Simulation summary

[r2SCAN ΔSCF on r2SCAN+rVV10 geometries] dried a-SiO₂ slab with a free OH coverage of 1.4 nm⁻² and strained Si exposed at the surface, C atom (in CH3AlCl; bonded to 3 H and Al) of reacted AlMe2Cl (split into CH3AlCl (on O) and CH3 (on Si)), coverage 0.69 per nm² (remark: not checked against measurements; one small patch, and a learned potential made the glass; the surface is metastable, as it has a lower form; other products may be lower): core-level C 1s binding-energy shift (relative to C bonded to 3 H and Al in gaseous AlMe2Cl) = 0.11 eV, initial-state part of the C 1s shift (relative to C bonded to 3 H and Al in gaseous AlMe2Cl) = 0.81 eV, final-state (screening) part of the C 1s shift (relative to C bonded to 3 H and Al in gaseous AlMe2Cl) = -0.70 eV
[r2SCAN with semicore states] amorphous In-Ga oxide (In:Ga = 1:1), O atom (bonded to 2 In and 1 Ga at 1.88 to 2.16 Å), defect-free, quenched sample 2 (remark: such values missed their lab check; a learned potential made the glass): quadrupole coupling C_Q of ¹⁷O = 4.02 MHz